Calculated properties

Compound	Space group	System	Method	Remark	Result
TlCdInI₃Br₃	P1, No. 1	-	MACE-MPA-0 (machine-learned potential)	-	bulk modulus 14 GPa
NiRh₃Al₆	Amm2, No. 38	-	DFT (r2SCAN)	-	volume 13 Å³ per atom
MgAu₂F₈	C2/m, No. 12	-4.5% biaxial strain in (001), no Poisson relaxation	HSE06+D3(BJ)	-	calculated band gap 4.0 eV
LuSi₂TaO₈	I-4m2, No. 119	at the lattice parameters of LaSi₂TaO₈	HSE06+BSE	doubtful	binding energy of the lowest direct exciton 0.793 eV; energy of the lowest bright exciton 4.017 eV; refractive index at 589 nm with excitons 2.078
Ta₂V₃N₅	P-6m2, No. 187	-	hybrid DFT (HSE06)	-	volume 9 Å³ per atom
CaIrAs	P-6m2, No. 187	-	DFT (LDA)	-	calculated band gap 0.0 eV
RuNO2F6	Cmmm	-	r²SCAN+D3(BJ)	-	largest spin moment on one atom 1.825 μB
YSc₂AlN₄	Cmmm, No. 65	under biaxial strain of +1.2% in the (010) plane	PET-OMat-S (machine-learned potential)	-	energy relative to the unstrained cell 3.045 meV/atom; mean in-plane stress, positive in tension 3.364 GPa
InGeTe₂	R-3m, No. 166	-	DFT-PBEsol	-	lowest optical phonon at the zone centre (negative if imaginary) 69.12 cm⁻¹
InAl2P3	I-4m2	-	WC	-	calculated band gap 1.5 eV
Sc₂S₃ (discandium trisulfide)	Immm, No. 71	-	DFT-PBEsol	-	bulk modulus 62 GPa
VPtO₄	I4₁md, No. 109	-	DFT-PBEsol	not the ground state	bulk modulus 254 GPa
Ba₂HgO₂Br₂	C2/m, No. 12	-	mBEEF	-	formation energy -2.3 eV per atom
spinel MgAl₂Se₄	-	-	DFT (r2SCAN)	-	electron effective mass 0.36 electron masses
Y₂Tl₂SSe₃	P3m1, No. 156	-	HSE06+BSE	-	refractive index at 589 nm with excitons 3.209
Ag2SrO2	C2/c	-	DFT (r2SCAN)	doubtful	formation energy -1.3 eV per atom
Pb₃Hg₂SeTe₄	R-3m, No. 166	-	DFT-PBEsol	-	volume 30 Å³ per atom
PtPd₃	R-3m, No. 166	-	hybrid DFT (HSE06)	-	calculated band gap 0.0 eV
ScAuZnAl	F-43m	-	rSCAN	-	volume 17 Å³ per atom
Cd₃Zn₃S₂Te₄	Cm, No. 8	under biaxial strain of +1% in the (001) plane	PET-OMAD-S (machine-learned potential)	-	volume 28 Å³ per atom
LaPt₅P	P4/mmm, No. 123	-	DFT-PBEsol	-	elastic constant C33 284.9 GPa; elastic constant C44 24.49 GPa; Poisson's ratio (Hill average) 0.398; longitudinal speed of sound in a polycrystal 3.920 km/s; transverse speed of sound in a polycrystal 1.611 km/s; elastic Debye temperature 211.7 K
GeSb (germanium antimonide)	Fm-3m, No. 225	-	PET-OMAD-S (machine-learned potential)	-	volume 24 Å³ per atom
KRhSe₂	R-3m, No. 166	-	vdW-DF3-opt2	-	calculated band gap 0.7 eV
ZrSn3S7Se	P3m1	-	r²SCAN50	-	calculated band gap 3.9 eV